First-principles data

[LAK on r2SCAN geometries] amorphous Ga2O3, O atom (bonded to 3 Ga; 2.70 Å from the defect) at an O vacancy with one H 2.9 Å away (charge -1; as H on metal; the missing O was bonded to 3 Ga; the metals nearest to the vacant site are Ga at 1.3 Å, Ga at 1.6 Å, Ga at 2.6 Å, Ga at 3.5 Å and Ga at 3.5 Å) (remark: such values missed their lab check; a learned potential made the glass; metals trap two of the electrons): ¹⁷O NMR quadrupolar coupling parameter C_Q = 4.74 MHz
[DFT-r2SCAN] amorphous Ga-Zn oxide (Ga:Zn = 2:1), Zn atom (neighbours O at 1.98, 2.00, 2.11, 2.24, 2.29 and 2.47 Å; nearest metal Zn at 2.87 Å), defect-free, quenched sample 3 (remark: not checked against measurements; a learned potential made the glass): ΔE_B(Zn 1s, initial state) with respect to the pristine-film Zn average = 0.02 eV
[DFT-r2SCAN] LiTaO3 (R3c), cleavage on the (10-11) plane, LiNbO3-type structure, a corrugated cut whose sides interlock by 0.60 Å, with O outermost on both sides (remark: this cut was chosen for its relaxed work, and a flat one may break fewer bonds; on a k-mesh that may miss the band edges): computed E_g with the two halves rigidly pulled apart by 0.15 Å = 4.15 eV, computed E_g with the two halves rigidly pulled apart by 0.3 Å = 3.79 eV, computed E_g with the two halves rigidly pulled apart by 0.45 Å = 3.45 eV, computed E_g with the two halves rigidly pulled apart by 0.6 Å = 3.15 eV, computed E_g with the two halves rigidly pulled apart by 0.66 Å = 3.05 eV, computed E_g with the two halves rigidly pulled apart by 0.8 Å = 2.86 eV
[DFT-r2SCAN] a-In-Ga-O (cation ratio In:Ga = 1:2), O atom (of a hydroxyl; neighbours In at 2.14 Å (which has 5 O), In at 2.30 Å (5 O), Ga at 2.34 Å (6 O); H at 0.998 Å; 1.0 Å from the defect) at interstitial H (charge -1; as a hydroxyl; nearest metals In at 2.5 Å, In at 2.5 Å, In at 2.5 Å, Ga at 2.9 Å and Ga at 3.1 Å) (remark: not checked against measurements; a learned potential made the glass; metals trap two of the electrons, and in HSE06 such forms are almost never as stable as charge +1; includes a lasting rearrangement of the glass; without the cell's charged background, about 0.2 eV higher per unit of positive charge; with the core hole its sign may differ): ΔE_B(O 1s, initial state) with respect to the pristine-film O average = 0.47 eV, O 1s BE shift (initial state only, same atom, defective minus pristine) = 0.75 eV
[HSE06 ΔSCF on r2SCAN+rVV10 geometries] bare (10-10)-oriented β-Si3N4 surface, Cl atom (bonded to Si, and to Si of the surface) of intact adsorbed SiH2Cl2, coverage 0.76 per nm² (remark: not checked against measurements; at best metastable, as a reacted form is lower): ΔBE(Cl 2p3/2) vs. Cl bonded to Si in SiH2Cl2(g) = 0.39 eV
[HSE06 on r2SCAN geometries] V-doped 3C-SiC (F-43m) with 6.25% of the Si sites substituted (3.0×10²¹ cm⁻³), periodic array of neutral dopants, at the undoped r2SCAN lattice, site symmetry -42m, no spin-orbit coupling (remark: not checked against measurements; another form is close in energy, and other methods may prefer it): projection of the CBM state onto V = 13 %, conduction band edge spin splitting (minority minus majority) = 0.037 eV
[optB88-vdW//rev-vdW-DF2] the reaction IrO(hfac)* → IrO* + hfac* on Ir(100), hfac: hexafluoroacetylacetonate (remark: the same calculation in rev-vdW-DF2 missed its lab check; the saddle is mainly another motion than the bond's breaking): intrinsic activation energy of the surface step, from the adsorbed reactant = 0.43 eV
[PBEsol on r2SCAN geometries] molybdenum monophosphide (MoP) (P-6m2), Cd impurity, rich limits set by the pure elements or spontaneous vacancies, ignoring other compounds (remark: the same calculation in r2SCAN missed its lab check): Mo-rich equilibrium activation enthalpy of diffusion via V_P, with its most stable site as the zero of energy = 3.45 eV, equilibrium activation energy for diffusion by the P vacancy mechanism, relative to its most stable site (P-rich limit) = 6.64 eV
[PBEsol on r2SCAN geometries] RuTi (Pm-3m), Ni on Ti's site (remark: not checked against measurements): solution energy of Ni relative to bulk Ni and bulk Ti = 2.21 eV
[r2SCAN+rVV10] O-deficient, N-doped monoclinic Hf0.5Zr0.5O2 (P21/c), 3.12% of anion sites holding N and 1.56% of O sites empty for charge neutrality, clamped to the polar phase's (111) plane at 0% biaxial strain, in its own lowest orientation, one quasi-random Hf16Zr16O61N2 cell (remark: not checked against measurements; the monoclinic phase is strongly distorted): one third of the trace of the static dielectric tensor at fixed strain = 25.2, low-frequency clamped dielectric constant normal to the film, long axis at about 55° and twofold axis at about 55° to the normal, normal within its acute angle = 21.3, orientationally averaged ε_∞ = 4.80, lowest principal static dielectric constant at constant strain = 16.8, second-largest principal static permittivity at constant strain = 23.6, largest principal static dielectric constant at fixed strain = 35.2
[BEEF-vdW on rev-vdW-DF2 geometries] clean Ni(111), ordered monolayer of the sulfonic acid C6H6O3S (R-SO3H → RSO3* + ½ H2, R = phenyl), 4.81 molecules per nm², 2 per cell (remark: not checked against measurements): energy of reaction per attached molecule starting from the unfunctionalised substrate and the gas (negative if downhill) = -0.78 eV, work function of the bare surface = 5.28 eV
[DFT-r2SCAN] magnesia (MgO), Ga_Mg–B_Mg center, charge +2, Cs symmetry, local vibrational mode: the 2nd highest of 4 (remark: its lab check passed, but had no case like this): ¹¹B→¹⁰B isotope shift of the harmonic frequency for the defect's B atom = 41.5 1/cm, ¹⁶O → ¹⁸O isotope shift of the harmonic frequency for an O atom 1.41 Å from the defect B atom = -8.6 1/cm